DFT results

1. TaPtLaO6 in P312, (10-11)-oriented surface: r2SCAN surface energy 1.12 J/m²
2. PdRb5O2Te in P4/mmm: HSE06 birefringence at 248 nm on HSE06's bands 0.053, refractive index at 248 nm on HSE06's bands 2.04
3. Al2BeO4 in R-3: r2SCAN shear modulus 73 GPa, Young's modulus 192 GPa; vs experiment: Al2BeO4 (chrysoberyl, Pnma): shear modulus 160 GPa (single crystal, 298 K, isotropic average); Al2BeO4 (alexandrite, Pnma): Young's modulus 451 GPa
4. ordered Cd0.375Zn0.625Br2 in C2: HSE06 theoretical band gap 4.09 eV
5. Sc2O in Pn-3m, (111)-oriented surface: r2SCAN+rVV10 work function 3.08 eV
6. SnTiHfPbO6 in R3m: r2SCAN bulk modulus 128 GPa
7. K11InP4O16 in P1: r2SCAN+rVV10 density 2.91 g/cm³, energy above competing phases 27 meV/atom, cohesive energy 4.63 eV/atom
8. VNbO5 in Pnma: r2SCAN+U static dielectric constant 20.9
9. ReW2B2C2 in P63mc: r2SCAN volume 9.8 Å³ per atom
10. Ir2Ru in P63/mmc: r2SCAN+rVV10 density 19.39 g/cm³, energy above competing phases 24 meV/atom, cohesive energy 7.31 eV/atom, states at Fermi level 0.85 per eV per atom
11. Al2MgS4 in Fd-3m: r2SCAN+rVV10 magnetic moment 0.00 μB per atom
12. ScCaTe2 in P-3m1: r2SCAN formation energy -1.56 eV per atom
13. CdZnInSbTe2 in Cc: DD-r2SCANH with spin-orbit coupling theoretical band gap 1.26 eV
14. ThAg4La2Tl2Te8 in C2/m, temperature: 300: Boltzmann equation in the hybrid HSE06 mean lattice thermal conductivity at 300 K by the Boltzmann equation in HSE06 0.31 W/(m K), lattice thermal conductivity in its worst direction at 300 K by the Boltzmann equation in HSE06 0.17 W/(m K), ratio of the best direction's lattice thermal conductivity to the worst's at 300 K by the Boltzmann equation in HSE06 2.62, mean width of the phonons, as a share of their frequency, in HSE06 at 300 K 7.9 %, share of the lattice thermal conductivity that is tunnelling between modes in HSE06 at 300 K 42 %
15. Sc7Sb9S24 in P1, (001)-oriented surface: r2SCAN (remark: may be polar) surface energy 0.36 J/m²
16. Sc4As3S in Cmmm: anisotropic Eliashberg theory in r2SCAN superconducting temperature by anisotropic Eliashberg theory in r2SCAN, with any correction for spin-orbit coupling 0.0 K
17. BaGe2PN5 in P212121, wavelength: 248, thickness: 2000, diameter: 50, bias: 3, gap: HSE06, bands: semilocal: AMSET (on r2SCAN's bands) mobility of electrons in the photodiode 92.1 cm²/(V s), mobility of holes in the photodiode 10.3 cm²/(V s)
18. Mg3NbN3F in R3m: r2SCAN, for the best-conducting or the mean polarisation photon energy at which transitions between bands give an ε2 of 1 for the best-conducting or the mean polarisation 0.87 eV
19. Be4TeSe3 in P-43m, temperature: 300, grain: 20: Boltzmann equation in PET-MAD, on a structure that the potential relaxed and DFT didn't share of the lattice thermal conductivity that is tunnelling between modes at 300 K by the Boltzmann equation in a learned potential 0.43 %, share of the heat-carrying phonons' scattering that is by four-phonon collisions at 300 K by the Boltzmann equation in a learned potential 7.5 %, free path beyond which half of the heat is carried at 300 K by the Boltzmann equation in a learned potential 148.8 nm, lattice thermal conductivity along a at 300 K by the Boltzmann equation in a learned potential 49.03 W/(m K), lattice thermal conductivity along b at 300 K by the Boltzmann equation in a learned potential 49.03 W/(m K), lattice thermal conductivity along c at 300 K by the Boltzmann equation in a learned potential 49.03 W/(m K)
20. MoHf2Te2 in I4/mmm, spin-orbit: if heavy: Ziman's formula (on r2SCAN's electron-phonon coupling, with PBEsol's spin-orbit correction) rise of the phonon-limited resistivity with temperature at 300 K in r2SCAN, with any correction for spin-orbit coupling 0.348 % per K
21. Zr2N2Te in P-3m1: r2SCAN magnetic moment 0.00 μB per atom
22. wurtzite BeTe in P63mc, (11-20)-oriented surface: r2SCAN+rVV10 surface energy 0.54 J/m²
23. sulvanite-type NbCu3Te4: r2SCAN magnetic moment 0.00 μB per atom
24. Al2SmC2 in Pnma: r2SCAN (remark: 4f moments left out) magnetic moment 0.00 μB per atom